When a neutral Re-on-Tc antisite in ReTcO6 in P4/mmm (32-atom cell) is calculated with r²SCAN, the density of states within about 0.4 eV of the Fermi level is 0.241 states/eV per atom.
When a Cd atom occupying an In lattice site (next to 3 N) in As1 Ga1 In3 N3 in Pm, no. 6 (x_Cd = 8.33%) is calculated with LDA (remark: doubtful: the cells may differ in a second way, such as a distortion that only some of them made, so their differences needn't come from the stated change), the density of states within about 0.4 eV of the Fermi level is 0.099 states/eV per atom.
When an As atom occupying a Ge lattice site in C3 Ge1 Si4 in Amm2, no. 38 (1/4 substitution) is calculated with LDA, the density of states within about 0.4 eV of the Fermi level is 0.104 states/eV per atom.
When a Pd atom occupying a Co lattice site in Co1 Cu1 Ge2 in Pmn2$_1$, no. 31 (x_Pd = 25%) is calculated with r²SCAN, the density of states within about 0.4 eV of the Fermi level is 0.374 states/eV per atom.
When the neutral O vacancy (next to 1 Mg and 2 Mo) in Mg2 Mo3 O8 in P6$_3$mc, no. 186 (26-atom supercell) is calculated with WC (remark: doubtful: the average over energy may be far from the value at the Fermi level itself, and can even change the other way), the density of states within about 0.4 eV of the Fermi level is 0.185 states/eV per atom.
When a neutral Al self-interstitial in Al4 Ba1 in I4/mmm, no. 139 (25-atom supercell) is calculated with PBEsol, the density of states within about 0.4 eV of the Fermi level is 0.360 states/eV per atom.
We ran PBEsol on a Ga atom occupying a Si lattice site in C1 Nb1 Si1 W1 in Pmm2, no. 25 (1/8 substitution) and found that its density of states within about 0.4 eV of the Fermi level is 0.438 states/eV per atom.
We ran LDA on neutral Mg on the Au site in Ag1 Au1 Mg6 in P4/mmm, no. 123 (32-atom supercell) and found that its density of states within about 0.4 eV of the Fermi level is 0.362 states/eV per atom.